atomic Ir adsorbed on Ir(111) precovered with 5.8 CO per nm², 1.03 nm² cell | rev-vdW-DF2 | shortest bond from adsorbate Ir to surface Ir: 2.48 Å